Calculated properties

* amorphous In-Ga oxide (In:Ga = 1:2), In atom (neighbours O at 2.12, 2.16, 2.17, 2.20, 2.21 and 2.23 Å; nearest metal Ga at 2.91 Å; 4.23 Å from the defect) at an O vacancy (charge +1; the missing O was bonded to 1 In and 2 Ga; nearest metals Ga at 1.8 Å, Ga at 2.0 Å, In at 2.3 Å, In at 3.3 Å and Ga at 3.5 Å): LAK on r2SCAN geometries (remark: a learned potential made the glass; it may ionize in a larger cell; this form is never the stable one in HSE06) net s spin on the atom (in its PAW sphere) 0.004 electrons, net p spin on the atom (in its PAW sphere) 0.001 electrons, net d spin on the atom (in its PAW sphere) 0.001 electrons
* isolated Mn⁰–In⁰ atom pair, lowest-energy state found, ratio of the interatomic potential to the unscreened nuclear repulsion: scalar-relativistic r2SCAN (remark: not checked against measurements) screening function (0.3 Å apart) 0.134, screening function (0.35 Å apart) 0.105, screening function (0.4 Å apart) 0.0839, screening function (0.45 Å apart) 0.0682, screening function (0.5 Å apart) 0.0558, screening function (0.6 Å apart) 0.0359
* amorphous SiO₂ bearing 4.1 OH groups per square nanometer, In atom (bonded to 3 C, and to O of the surface) of intact adsorbed InMe3, coverage 0.69 × 10¹⁴ cm⁻²: r2SCAN ΔSCF on r2SCAN+rVV10 geometries (remark: not checked against measurements; one small patch, and a learned potential made the glass; the surface is metastable, as it has a lower form) core-level In 3d5/2 binding-energy shift (relative to In bonded to 3 C in gaseous InMe3) -0.81 eV, initial-state part of the In 3d5/2 shift (relative to In bonded to 3 C in gaseous InMe3) -0.08 eV, final-state (screening) part of the In 3d5/2 shift (relative to In bonded to 3 C in gaseous InMe3) -0.73 eV
* aqueous species Fe(NH₃)(OH)(H₂O)₄²⁺, octahedral, S = 5/2: ωB97M-V/SMD//B3LYP-D4 with no outer waters intrinsic atomic orbital charge on Fe 1.90 e, intrinsic atomic orbital charge on the ammonia ligand 0.19 e, mean intrinsic atomic orbital charge per water ligand 0.12 e, intrinsic atomic orbital charge on the hydroxide ligand -0.55 e, intrinsic atomic orbital charge on the most positive H 0.448 e, spin population on Fe 4.30
* amorphous gallium-zinc oxide (2:1 Ga:Zn), Ga atom (neighbours O at 1.81, 1.84 and 1.92 Å; H at 1.57 Å; nearest metal Zn at 2.94 Å; 1.57 Å from the defect) at an O vacancy holding one H (charge -1; as H on metal; the missing O was bonded to 2 Ga and 1 Zn; nearest metals Ga at 1.4 Å, Zn at 1.5 Å, Ga at 2.1 Å, Zn at 3.1 Å and Ga at 3.3 Å): r²SCAN (remark: not checked against measurements; a learned potential made the glass; metals trap two of the electrons, and in HSE06 such forms are almost never as stable as charge +1; without the cell's charged background, about 0.2 eV higher per unit of positive charge; with the core hole its sign may differ) initial-state Ga 1s binding-energy shift (relative to its element's mean in the defect-free film) -0.36 eV, initial-state Ga 1s binding-energy shift (relative to the same atom without the defect) -0.27 eV
* Si-O bond cleavage in Si(OH)₃-OH by H₃PO₄ in aqueous solution, microsolvated by 3 extra waters, 1 mol/L etchant, associative route: r2SCAN-D4/SMD//B3LYP-D4 (remark: this method missed its lab check) Gibbs energy barrier at 25 °C (largest rise from the reactants or any minimum reached first) 52.1 kJ/mol, log10 of the Eyring rate per bond in s⁻¹ (25 °C, 1 mol/L of etchant) 3.7
* reaction RhCp(CO)2(g) → Rh(s) + 5/2 C2H2(g) + 2 CO(g): ωB97M-V with measured sublimation enthalpies (remark: this method missed its lab check) reaction enthalpy at 298 K 5.01 eV
* TaC [Fm-3m], dissolved Si, rich limits set by the pure elements or spontaneous vacancies, ignoring other compounds: RPBE on r2SCAN geometries (remark: the same calculation in r2SCAN missed its lab check) equilibrium activation energy of diffusion by C vacancies, from its most stable site (Ta-rich) 3.99 eV, equilibrium activation energy of diffusion by C vacancies, from its most stable site (C-rich) 5.24 eV